We ran RPBE on Rh self-diffusion along the Σ5 (310)[001] symmetric tilt boundary in fcc Rh (remark: the same calculation in r2SCAN missed its lab check) and found that its rhodium vacancy formation energy is 1.23 eV and its E^f_SIA (Rh) is 1.00 eV.